Q: What does r²SCAN+rVV10 give for titanium tetrafluoride (space group #15)?
A: The gap slope with pressure is -46.0 meV/GPa, the theoretical gap slope with log volume is 0.85 eV, the theoretical least direct gap slope with log volume is 0.73 eV and the hydrostatic bulk modulus is 18.6 GPa.

Q: What does r²SCAN+rVV10 give for CH3CoNa3O7P2 (space group #11)?
A: The gap slope with pressure is -16.2 meV/GPa, the theoretical gap slope with log volume is 0.72 eV, the theoretical least direct gap slope with log volume is 0.58 eV, the log moment slope with log volume is 0.03 and the hydrostatic bulk modulus is 44.9 GPa.

Task: estimate the DFT (r2SCAN) result for MgLiKS2 (space group #119).
Answer: gap slope with pressure 137 meV/GPa, theoretical gap slope with log volume -3.82 eV and hydrostatic bulk modulus 27.8 GPa

Task: estimate the DFT (r2SCAN) result for CaSc2HfO6 (space group R3).
Answer: gap slope with pressure 19.7 meV/GPa, theoretical gap slope with log volume -3.20 eV, theoretical least direct gap slope with log volume -3.17 eV and hydrostatic bulk modulus 162 GPa

Task: estimate the DFT (r2SCAN) result for YInB2O6 (space group #148).
Answer: gap slope with pressure 57.0 meV/GPa, theoretical gap slope with log volume -8.79 eV, theoretical least direct gap slope with log volume -9.09 eV and hydrostatic bulk modulus 154 GPa

Q: What does r²SCAN+U give for Ti2Fe2O7 (space group #12)?
A: The gap slope with pressure is 7.8 meV/GPa, the theoretical gap slope with log volume is -1.18 eV, the theoretical least direct gap slope with log volume is -1.29 eV, the log moment slope with log volume is 0.06 and the hydrostatic bulk modulus is 151 GPa.

Task: estimate the r²SCAN+rVV10 result for C2H8CdCl3N (space group #14).
Answer: gap slope with pressure 76.3 meV/GPa, theoretical gap slope with log volume -1.20 eV, theoretical least direct gap slope with log volume -1.20 eV and hydrostatic bulk modulus 15.7 GPa

Q: What does r²SCAN+U give for MoSc3O6 (space group #148)?
A: The gap slope with pressure is -4.3 meV/GPa, the theoretical gap slope with log volume is 0.80 eV, the theoretical least direct gap slope with log volume is 0.70 eV, the log moment slope with log volume is 0.13 and the hydrostatic bulk modulus is 185 GPa.

Task: estimate the DFT (r2SCAN) result for Sr3SeO6 (space group #14).
Answer: gap slope with pressure 48.4 meV/GPa, theoretical gap slope with log volume -5.76 eV, theoretical least direct gap slope with log volume -5.53 eV and hydrostatic bulk modulus 119 GPa

Q: What does r²SCAN+rVV10 give for SrSe2 (space group #15)?
A: The gap slope with pressure is -17.0 meV/GPa, the theoretical gap slope with log volume is 0.67 eV, the theoretical least direct gap slope with log volume is 0.78 eV and the hydrostatic bulk modulus is 39.4 GPa.

Task: estimate the DFT (r2SCAN) result for In2Zn2O5 (space group #194).
Answer: gap slope with pressure 20.3 meV/GPa, theoretical gap slope with log volume -3.10 eV, theoretical least direct gap slope with log volume -3.10 eV and hydrostatic bulk modulus 153 GPa

Task: estimate the r²SCAN+rVV10 result for DySBr (space group #59) (remark: 4f levels left out).
Answer: gap slope with pressure -67.0 meV/GPa, theoretical gap slope with log volume 1.21 eV, theoretical least direct gap slope with log volume 1.21 eV and hydrostatic bulk modulus 18.1 GPa

Task: estimate the r²SCAN+rVV10 result for C12H12CoN8O2 (space group P21/c).
Answer: gap slope with pressure -29.3 meV/GPa, theoretical gap slope with log volume 0.67 eV, theoretical least direct gap slope with log volume 0.44 eV, log moment slope with log volume -0.02 and hydrostatic bulk modulus 23.0 GPa

Q: What does DFT (r2SCAN) give for AuGeP (space group #160)?
A: The gap slope with pressure is -61.7 meV/GPa, the theoretical gap slope with log volume is 4.17 eV, the theoretical least direct gap slope with log volume is 2.43 eV and the hydrostatic bulk modulus is 67.6 GPa.

Q: What does DFT (r2SCAN) give for cesium hexafluoroaluminate (space group #148)?
A: The gap slope with pressure is 187 meV/GPa, the theoretical gap slope with log volume is -7.00 eV, the theoretical least direct gap slope with log volume is -7.31 eV and the hydrostatic bulk modulus is 37.4 GPa.

Task: estimate the DFT (r2SCAN) result for Lu5Y3O12 (space group I212121).
Answer: gap slope with pressure 19.1 meV/GPa, theoretical gap slope with log volume -3.02 eV, theoretical least direct gap slope with log volume -3.03 eV and hydrostatic bulk modulus 159 GPa